At the GGA-PBEsol level, sphalerite-type GaN with Li and Zr occupying 12.5% and 25% of the cation sublattice, respectively (stress-free, Ga30Zr12Li6N48 SQS supercell, one configuration) (remark: not checked against measurements) shows a ΔE relative to wurtzite of 93.8 meV per formula unit.